Calculated properties

Si, H–S complex (H_i–S_Si), charge 0, spin 1/2, about C3v symmetry, nucleus: Si with 4 Si at 2.36 to 2.37 Å, 5.91 Å from the atom with the most spin, mean of 6 alike; r2SCAN on HSE06 geometries (remark: the cell is far too small for this state); net spin on the atom (in its Voronoi cell) 0.009 electrons
ZnTe, Te vacancy, q = +2, n_def = 1 × 10²⁰ cm⁻³, no scattering by free carriers; HSE06 (partly with r2SCAN force constants) + T-matrix and Boltzmann transport (remark: the same calculation in r2SCAN missed its lab check on dopants that give free carriers; the defect's scattering is probably a little low; a lower structure may have been missed; this charge state may not be the stable one); reduction of the lattice thermal conductivity at 300 K 65 %; added thermal resistivity at 300 K 100 m K/kW